Simulation summary

| Crystal | System | Theory | Remark | Result |
|---|---|---|---|---|
| CH3CH2I* → CH2CH2I* + H* on acac-precovered Ir(111) (3.1 acac/nm²) | 1.61 nm² cell, acac: acetylacetonate | RPBE//rev-vdW-DF2 | the layer has a lower arrangement that the search missed; the barrier may be too high, as the path starts above the reactants' lowest state; the layer rearranges into a higher form than its reference, and a lower one may exist; the search may have missed a lower arrangement of the layer; it binds differently on the clean surface; the clean surface's cell may differ in width | ΔΔE_TS (covered − clean, each vs. gas phase) 2.41 eV |
| the aqueous cleavage of the Si-Si bond of Si(OH)3-SiH2PH2 (a cluster model of phosphorus-doped silicon) by HF | 3 further explicit waters, etchant at 1 mol/L, associative path | ωB97M-V/SMD//B3LYP-D4 | this method missed its lab check; the change with temperature is unreliable | Gibbs free energy of activation ΔG‡ at 80 °C for the greatest climb from the reactants or any previously reached minimum 87.3 kJ/mol; per-bond log10 TST rate (rate in s⁻¹) for 1 M etchant at T = 80 °C 0.0 |